- C12H15NO4 (space group P-1, triclinic): r2SCAN+rVV10 energy separation ΔE to the next valence band 0.26 eV
- NaSe2 (space group I-42d, tetragonal): r2SCAN+rVV10 energy separation ΔE to the next valence band 0.00 eV